Calculated properties

Q: What does r2SCAN give for the (0001) surface of FeBe2 (P63/mmc) (remark: on the Fe side of (0001), next to Be and Fe)?
A: The energy of N2's fragments side by side in r2SCAN is -1.21 eV.

Task: estimate the r2SCAN result for a (011)-oriented surface of ScTiCo$_{2}$Si$_{2}$ (Pmn2$_{1}$) (remark: on the Sc2Si side of (011), next to Co, Sc and Si).
Answer: energy of N2's fragments side by side in r2SCAN -1.07 eV

Q: What does r2SCAN give for a (11$\bar{2}$0)-oriented surface of Hf$_{2}$Ru$_{5}$Ga$_{2}$ (P3m1) (remark: on (11−20), next to Ga, Hf and Ru)?
A: The energy of N2's fragments side by side in r2SCAN is -1.54 eV.